the O-bridged dimer H2N-Si-O-Si-H (ε = +1.5%) was studied in r²SCAN ΔSCF with a full core hole, where its O 1s binding energy shift equals -0.80 eV, its N 1s binding energy shift equals -0.13 eV, its ΔBE(Si 2p, left atom) equals 1.34 eV and its Si 2p binding energy shift of the right atom equals 1.19 eV. Within VASP (PBE, initial state), H–Si–S–Si–OCH3 dimers is found to have an O 1s binding energy shift of -0.14 eV and a ΔBE(Si 2p, left atom) of 0.01 eV. the HO–Si(O)–S–Si(O)(O)–NH2 surface dimer at a strain of +2% was studied in VASP (PBE, half hole), where its O 1s binding energy shift equals -0.35 eV and its Si 2p binding energy shift of the right atom equals 2.63 eV. the H3CO-Si-Si(O)-Cl dimer structure was studied in r²SCAN ΔSCF with a full core hole, where its O 1s binding energy shift equals -0.63 eV, its ΔBE(Si 2p, left atom) equals 0.67 eV and its Si 2p binding energy shift of the right atom equals 1.24 eV. HO–Si(O)–O–Si–CH3 dimers at +0.5% strain was studied in VASP (PBE, half hole), where its O 1s binding energy shift equals 0.63 eV and its Si 2p binding energy shift of the right atom equals 1.14 eV. Within VASP (PBE, initial state), H3CO–Si–CH2–Si(O)(O)–OH dimers is found to have an O 1s binding energy shift of 0.37 eV, a ΔBE(Si 2p, left atom) of 0.69 eV and a Si 2p binding energy shift of the right atom of 0.90 eV. Within VASP (PBE, half hole), the HO–Si(O)(O)–Si–NH2 surface dimer under +1% strain is found to have an O 1s binding energy shift of 0.75 eV, a ΔBE(Si 2p, left atom) of 2.72 eV and a Si 2p binding energy shift of the right atom of 0.82 eV. NC–Si–NH–Si(NH)(O)–F dimers at −1% strain was studied in Quantum ESPRESSO (PBE, equivalent core), where its O 1s binding energy shift equals -0.62 eV and its Si 2p binding energy shift of the right atom equals 3.36 eV. the −1%-strained surface terminated by HS–Si–Si(NH)–OCH3 dimers was studied in r²SCAN ΔSCF with a full core hole, where its O 1s binding energy shift equals -0.13 eV and its ΔBE(Si 2p, left atom) equals 0.55 eV. Within r²SCAN ΔSCF with a full core hole, F–Si–O–Si(NH)–H dimers is found to have an O 1s binding energy shift of -0.55 eV and a Si 2p binding energy shift of the right atom of 1.37 eV.